r²SCAN+rVV10 predicts that a 3-atom Rh cluster on bare wurtzite ZnO(10-10) (lowest form found, unreacted with the surface) (remark: this method missed its lab check) has a binding energy per atom against isolated adatoms (positive if bound) of 1.17 eV, an energy per atom relative to the bulk metal of 2.28 eV and a binding energy per atom against free atoms (positive if bound) of 3.51 eV. PBEsol gives Ru2 adsorbed on NH2-terminated α-cristobalite SiO2(101) with 4.9 groups per nm² (most favorable adsorption geometry found, cluster unreacted with the surface) (remark: the same calculation in r2SCAN+rVV10 missed its lab check; may include a change of the surface itself; an atom lies within the surface; the surface is metastable, as it has a lower form) a binding energy per atom against isolated adatoms (positive if bound) of 0.38 eV and an energy to detach one atom as an isolated adatom of 0.76 eV. r²SCAN+rVV10 gives Zn_3 cluster on the clean m-HfO2(-111) surface (most favorable adsorption geometry found, cluster unreacted with the surface) (remark: this method missed its lab check) a binding energy per atom against isolated adatoms (positive if bound) of 0.24 eV, an energy to detach one atom as an isolated adatom of 0.60 eV, an energy per atom relative to the bulk metal of 0.91 eV and a binding energy per atom against free atoms (positive if bound) of 0.78 eV. PBEsol gives cluster of 5 Ni atoms on Rh(111) (most favorable adsorption geometry found, cluster unreacted with the surface) (remark: the same calculation in r2SCAN+rVV10 missed its lab check) a binding energy per atom against isolated adatoms (positive if bound) of 0.52 eV, an energy to detach one atom as an isolated adatom of 0.86 eV, an energy per atom relative to the bulk metal of 0.64 eV, a binding energy per atom against free atoms (positive if bound) of 4.82 eV and an energy to split into adsorbed clusters of 3 and 2 atoms of 1.16 eV. r²SCAN+rVV10 gives a 5-atom Ag cluster on W(110) (lowest form found, unreacted with the surface) (remark: this method missed its lab check) a binding energy per atom against isolated adatoms (positive if bound) of 0.12 eV, an energy to detach one atom as an isolated adatom of 0.18 eV, an energy per atom relative to the bulk metal of -0.11 eV, a binding energy per atom against free atoms (positive if bound) of 3.29 eV and an energy to split into adsorbed clusters of 3 and 2 atoms of 0.26 eV. rev-vdW-DF2 predicts that a cluster of 2 Ru atoms on the clean β-Si3N4(0001) surface (most favorable adsorption geometry found, cluster unreacted with the surface) (remark: the same calculation in r2SCAN+rVV10 missed its lab check; the surface is metastable, as it has a lower form) has a binding energy per atom against isolated adatoms (positive if bound) of 0.30 eV, an energy to detach one atom as an isolated adatom of 0.60 eV, an energy per atom relative to the bulk metal of 1.29 eV and a binding energy per atom against free atoms (positive if bound) of 5.87 eV. r²SCAN+rVV10 predicts that Mn_2 on unpassivated Ge(100) p(2×2) (buckled-dimer reconstruction) (lowest-energy isomer located, incl. any surface reaction) (remark: this method missed its lab check; an atom lies within the surface; it reacts with the surface, and a lower structure may well be missing; its magnetic state differs between methods) has a binding energy per atom against isolated adatoms (positive if bound) of 0.09 eV. RPBE predicts that a cluster of 5 Co atoms on TiN(111) where the next N layer is replaced in full by O (most favorable adsorption geometry found, cluster unreacted with the surface) (remark: the same calculation in r2SCAN+rVV10 missed its lab check; an idealized termination) has a binding energy per atom against isolated adatoms (positive if bound) of 0.43 eV, an energy to detach one atom as an isolated adatom of 0.81 eV, an energy per atom relative to the bulk metal of 1.85 eV and a binding energy per atom against free atoms (positive if bound) of 2.50 eV. r²SCAN+rVV10 predicts that cluster of 5 Sn atoms on Ru(0001) (most favorable adsorption geometry found, cluster unreacted with the surface) (remark: this method missed its lab check) has a binding energy per atom against isolated adatoms (positive if bound) of 0.17 eV, a binding energy per atom against free atoms (positive if bound) of 4.87 eV and an energy to split into adsorbed clusters of 3 and 2 atoms of 0.26 eV. r²SCAN+rVV10 predicts that a 2-atom Mo cluster on the bare InP(110) surface (lowest-energy isomer located, incl. any surface reaction) (remark: this method missed its lab check; an atom lies within the surface; it reacts with the surface, and a lower structure may well be missing) has a binding energy per atom against isolated adatoms (positive if bound) of 0.50 eV, an energy per atom relative to the bulk metal of 2.04 eV and a binding energy per atom against free atoms (positive if bound) of 3.95 eV. PBEsol predicts that an Ag cluster of 3 atoms on θ-TaN(0001) with the next N layer fully replaced by NH (most favorable adsorption geometry found, cluster unreacted with the surface) (remark: the same calculation in r2SCAN+rVV10 missed its lab check; an idealized termination) has a binding energy per atom against isolated adatoms (positive if bound) of 1.01 eV, an energy to detach one atom as an isolated adatom of 1.40 eV, an energy per atom relative to the bulk metal of 1.57 eV and a binding energy per atom against free atoms (positive if bound) of 1.52 eV. PBEsol predicts that Rh_6 cluster on monolayer MoSe2 (most favorable adsorption geometry found, cluster unreacted with the surface) (remark: the same calculation in r2SCAN+rVV10 missed its lab check) has a binding energy per atom against isolated adatoms (positive if bound) of 0.98 eV, an energy to detach one atom as an isolated adatom of 1.61 eV, an energy per atom relative to the bulk metal of 2.16 eV and a binding energy per atom against free atoms (positive if bound) of 4.52 eV.